{"formula": "Bi2Se3", "sg": "Cmcm", "xc": "r²SCAN+rVV10", "mean surface energy of the equilibrium shape [J/m²]": 0.29, "share of the equilibrium shape on its main form of face [%]": 52, "flatness of the equilibrium shape": 2.05, "elongation of the equilibrium shape": 1.58, "sphericity of the equilibrium shape": 0.75, "formation energy of a 5 nm particle [eV per atom]": -0.322}
{"formula": "BaCaLaAlSe5", "sg": "Fmmm", "xc": "r²SCANh", "net magnetic moment [μB per atom]": 0.00}
{"formula": "(110) Ba₃Y₂Si₃O₁₂ surface", "sg": "Ia3̄d", "xc": "r²SCAN", "ionization potential [eV]": 4.96}
{"formula": "hafnon (HfSiO₄)", "case": "nitrogen on the oxygen site", "xc": "the study of a defect (r²SCAN, against HSE06's band edges)", "defect's formation energy in mid-gap, under the growth that favours it [eV]": 1.32}
{"formula": "Ti₂PbO", "sg": "P6₃/mmc", "xc": "r²SCAN", "volume [Å³ per atom]": 15.3}
{"formula": "spinel CdAl₂O₄", "xc": "HSE06", "calculated least direct gap [eV]": 4.48}
{"formula": "Ba₂ZnNiO₅", "sg": "Amm2", "xc": "r²SCAN+U", "mass that the first step gives off as O2 [%]": 3.3}
{"formula": "Ni₅Pt₃", "sg": "P2/m", "xc": "r²SCAN", "formation energy [eV per atom]": -0.10}
{"formula": "AuI", "sg": "Cmcm", "measured": "AuI (tetragonal, P42/ncm): density 8.25 g/cm³", "xc": "rev-vdW-DF2", "density [g/cm³]": 8.71, "energy above competing phases [meV/atom]": 91, "states at Fermi level [per eV per atom]": 0.16}
{"formula": "BaLuHO₂", "sg": "Imma", "xc": "DD-r²SCANH with spin-orbit coupling", "calculated band gap [eV]": 4.99}
{"formula": "Sr₆GeAsN₂", "sg": "Pmn2₁", "xc": "r²SCAN", "shear modulus [GPa]": 25, "Young's modulus [GPa]": 63}
{"formula": "GaVI₂Cl", "sg": "Cmcm", "xc": "r²SCAN+rVV10", "density [g/cm³]": 4.75, "energy above competing phases [meV/atom]": 112, "cohesive energy [eV/atom]": 3.24}